Simulation summary

With PET-OMat-S (machine-learned potential), we obtain for Pb4SSe2Te [R3m] an elastic constant C44 of 35.22 GPa, a Poisson's ratio (Voigt–Reuss–Hill average) of 0.281, a polycrystalline P-wave velocity of 3.045 km/s, a polycrystalline transverse sound velocity of 1.680 km/s and a θ_D from the mean sound velocity of 178.3 K.